According to r2SCAN+U+rVV10, CaPbVCl6 (P-31c) has a d<sub>NN</sub>(V–Cl) of 2.50 Å, a d<sub>NN</sub>(Ca–Cl) of 2.71 Å and a d<sub>NN</sub>(Pb–Cl) of 2.89 Å.